DFT results

Within PBE+D3(BJ), GeSiC2 [P-6m2] is found to have a conduction-band effective mass of 0.39 m_0.
zinc-blende AlAs (uniaxial strain ∥ [001]: +1.5%) was studied in PBEsol, where its wavenumber of the lowest-lying optical phonon at the Brillouin zone centre (negative if imaginary) equals 351.4 cm^-1.